First-principles data

amorphous InGaZnO4 with 6.9 OH/nm², reaction [C4H9S]* + Ru(tmm)(CO)3 → [C4H9S]Ru(tmm)(CO)2* + CO (Ru(tmm)(CO)3 = tricarbonyl(trimethylenemethane)ruthenium) at a full inhibitor layer of butanethiol (bound by BuSH + OH* → C4H9S* + H2O; 5.2 per nm²), less one molecule per cell,, 1.16 nm² supercell by r²SCAN+rVV10 (remark: not checked against measurements; an unconfirmed saddle; one patch of a glass that a learned potential made; the slab has a lower form) → transition-state energy (relative to the separated reactants) 1.67 eV, activation barrier (from the adsorbed state) 2.16 eV
OH-terminated α-cristobalite SiO2(101) bearing 4.9 single Si–OH groups per square nanometer, C atom (in C2H6GaO3; bonded to 2 H, O and Ga) of the adsorbed product of the step O-GaMe2* + O3 → O-GaMe(CH2-OOOH)* (earlier: GaMe3 binds at O-H and loses Me as CH4), 0.61 nm⁻² coverage by r²SCAN+rVV10 (remark: the product may have lower forms) → bond length C-H 1.09 Å, bond length C-O 1.44 Å, bond length C-Ga 1.97 Å, height above the adsorbate-free surface's top heavy atom 2.0 Å